compound & space group & case & method & remark & result \\
\hline
MoCo$_{5}$ & No. 189 & - & r2SCAN & doubtful & a-axis length 4.374 Å; c lattice constant 4.101 Å; mass density 9.547 g/cm^3; mean nearest-neighbor separation 2.486 Å; minimum distance between any two atoms 2.465 Å \\
Nb$_{6}$FeAs$_{2}$(10-10) surface & No. 189 & film thickness 18.3 Å & PBEsol & - & surface energy per unit area 1.93 J/m² \\